VASP (PBEsol with hybrid band edges) run on Ge, doped with 10^20.3 cm⁻³ Ga, grown at 550 °C finished: log10 of the holes per cm³ = 20.30
VASP (PBEsol with hybrid band edges) run on 4H-SiC crystal grown at 2000 °C (anion share 1) with Al incorporated at 10^20.25 cm⁻³ finished: log10 of the holes per cm³ = 17.83, log10 of the compensating charge per cm³ = 18.13, supersaturation = 0.104 eV
VASP (PBEsol) run on Na-doped SnS (10^19.6 cm⁻³) grown at 500 °C with an anion share of 1 finished: log10 of the holes per cm³ = 19.82, log10 of the solubility per cm³ = 20.48, supersaturation = -0.300 eV
VASP (PBEsol) run on 4H-SiC, doped with 10^17.7 cm⁻³ Al, grown at 2200 °C with anion share 0 finished: log10 of the holes per cm³ = 17.22, acceptor level = 0.160 eV, log10 of the solubility per cm³ = 20.37, supersaturation = -1.65 eV
VASP (PBEsol with hybrid band edges) run on crystal of silicon grown at 880 °C with gallium impurities at a density of 10^19.84 cm⁻³ finished: log10 of the holes per cm³ = 19.84, log10 of the compensating charge per cm³ = 16.13, supersaturation = 0.194 eV
VASP (PBEsol) run on crystal of silicon grown at 900 °C with boron impurities at a density of 10^19.83 cm⁻³ finished: log10 of the holes per cm³ = 19.83, acceptor level = 0.0263 eV, log10 of the solubility per cm³ = 19.70, supersaturation = 0.0382 eV
VASP (PBEsol) run on Ta-doped WS2 (10^20.7 cm⁻³) grown at 1100 °C with an anion share of 0.8 finished: log10 of the holes per cm³ = 20.70, supersaturation = -0.230 eV
Our DFT code (r2SCAN) run on Nb-doped WSe2 (10^19.47 cm⁻³) grown at 1100 °C with an anion share of 0.6 finished: log10 of the holes per cm³ = 19.21, log10 of the solubility per cm³ = 21.08, supersaturation = -0.928 eV
HSE (33% exact exchange) defect energies in mass action run on GaSb, doped with 10^19.5 cm⁻³ Zn, grown at 700 °C with anion share 1 and 10^−3 bar of hydrogen, annealed at 350 °C finished: log10 of the holes per cm³ = 19.50, log10 of the solubility per cm³ = 20.75, supersaturation = -0.579 eV
VASP (PBEsol with hybrid band edges) run on Ta-doped MoS2 (10^16.65 cm⁻³) grown at 400 °C with an anion share of 0 finished: log10 of the holes per cm³ = 16.09, log10 of the solubility per cm³ = 20.28, supersaturation = -0.820 eV
VASP (PBEsol with hybrid band edges) run on Na-doped SnO (10^15.4 cm⁻³) grown at 450 °C with an anion share of 0.2 finished: log10 of the holes per cm³ = 16.22, log10 of the solubility per cm³ = 18.48, supersaturation = -0.463 eV
Our DFT code (r2SCAN) run on CdTe, doped with 10^17.4 cm⁻³ Ag, grown at 300 °C with anion share 0.8 finished: log10 of the holes per cm³ = 17.27, log10 of the solubility per cm³ = 18.86, supersaturation = -0.297 eV